Calculated properties

| Compound | Space group | System | Functional | Remark | Result |
|---|---|---|---|---|---|
| InN (indium(III) nitride) | - | +3% strain along [0001], no Poisson relaxation | DFT-PBE | - | average distance from each atom to its closest neighbor 2.202 angstrom; shortest bond length from In to its first coordination sphere 2.202 angstrom; longest In bond length in the first coordination shell 2.228 angstrom |
| TiZrTe$_{4}$ | - | nanosheet, in-plane ε$_{xx}$ = ε$_{yy}$ = -0.75% | DFT-PBEsol | - | average distance from each atom to its closest neighbor 2.781 angstrom; height difference Δz between the highest and lowest atoms 3.651 angstrom; shortest bond length from Te to its first coordination sphere 2.764 angstrom; longest Te bond length in the first coordination shell 2.854 angstrom |
| Ru$_{2}$W | Fd$\bar{3}$m, No. 227 | with the lattice vectors of TaRu$_{2}$ | DFT-PBE | - | average distance from each atom to its closest neighbor 2.693 angstrom; mean bond length between the W site and its 16 nearest neighbours 3.019 angstrom |
| Sn$_{3}$Ge$_{5}$ | P3m1, No. 156 | +2% strain along [1$\bar{1}$00], no Poisson relaxation | DFT-PBE | - | average distance from each atom to its closest neighbor 2.607 angstrom; shortest bond length from Sn to its first coordination sphere 2.670 angstrom; longest Sn bond length in the first coordination shell 2.872 angstrom |
| Cu2CdSnO4 | P-3m1 | +3.6% shear strain between [1-100] and [11-20] | DFT-PBEsol | - | average distance from each atom to its closest neighbor 1.896 angstrom; shortest bond length from O to its first coordination sphere 1.753 angstrom; longest O bond length in the first coordination shell 1.850 angstrom |
| Zr$_{2}$YCsO$_{6}$ | P4/mmm, No. 123 | with the lattice vectors of CsYTi$_{2}$O$_{6}$ | DFT-PBE | - | average distance from each atom to its closest neighbor 2.127 angstrom; mean bond length between the Zr site and its 6 nearest neighbours 2.005 angstrom |
| 1T-tin(IV) selenide | - | [11$\bar{2}$0]–[1$\bar{1}$00] shear strain: +6.75% | PBE+D3(BJ) | - | average distance from each atom to its closest neighbor 2.686 angstrom; shortest bond length from Sn to its first coordination sphere 2.686 angstrom; longest Sn bond length in the first coordination shell 2.771 angstrom |
| Na$_{5}$Sb$_{5}$P$_{6}$H$_{2}$ | Cm, No. 8 | [100]–[010] shear strain: +1.5% | DFT-PBE | - | average distance from each atom to its closest neighbor 2.475 angstrom; shortest bond length from Na to its first coordination sphere 2.418 angstrom; longest Na bond length in the first coordination shell 3.780 angstrom |
| CoF$_{2}$ (cobalt fluoride) | - | nanosheet | DFT-PBEsol | - | average distance from each atom to its closest neighbor 2.042 angstrom; height difference Δz between the highest and lowest atoms 1.982 angstrom; mean bond length between the F site and its 3 nearest neighbours 2.042 angstrom |
| TaBiCs$_{4}$Cl$_{12}$ | R$\bar{3}$m, No. 166 | (0001) in-plane biaxial strain of +1%, no out-of-plane cell relaxation | DFT-PBE | - | average distance from each atom to its closest neighbor 2.772 angstrom; shortest bond length from Ta to its first coordination sphere 2.375 angstrom; longest Ta bond length in the first coordination shell 2.375 angstrom |
| MoSSe | - | sheet, on the lattice of ZrSSe | DFT-PBE | - | average distance from each atom to its closest neighbor 2.545 angstrom; height difference Δz between the highest and lowest atoms 2.781 angstrom; mean bond length between the Mo site and its 6 nearest neighbours 2.572 angstrom |
| MnSn2 | I4/mcm | +1% uniaxial strain along [100], other dimensions held | DFT-PBE | - | average distance from each atom to its closest neighbor 2.782 angstrom; shortest bond length from Sn to its first coordination sphere 2.823 angstrom; longest Sn bond length in the first coordination shell 3.529 angstrom |
| Co$_{3}$Mn$_{5}$N$_{2}$ | Pmm2, No. 25 | [010]–[100] shear strain: +2.4% | DFT (LDA) | doubtful | average distance from each atom to its closest neighbor 1.959 angstrom; shortest bond length from N to its first coordination sphere 1.810 angstrom; longest N bond length in the first coordination shell 1.850 angstrom |
| Sn$_{3}$HfS$_{8}$ | - | nanosheet, in-plane ε$_{xx}$ = ε$_{yy}$ = +2% | DFT-PBEsol | - | average distance from each atom to its closest neighbor 2.573 angstrom; height difference Δz between the highest and lowest atoms 2.886 angstrom; shortest bond length from Hf to its first coordination sphere 2.568 angstrom; longest Hf bond length in the first coordination shell 2.568 angstrom |
| BPS4 | I222 | +3.6% biaxial strain in the (001) plane, other dimensions held | r2SCAN+D3(BJ) | - | average distance from each atom to its closest neighbor 1.968 angstrom; shortest bond length from P to its first coordination sphere 2.058 angstrom; longest P bond length in the first coordination shell 2.058 angstrom |
| GeSi$_{2}$N$_{4}$ | Cc, No. 9 | +1% strain along [010], no Poisson relaxation | DFT-PBE | - | average distance from each atom to its closest neighbor 1.767 angstrom; shortest bond length from Si to its first coordination sphere 1.732 angstrom; longest Si bond length in the first coordination shell 1.792 angstrom |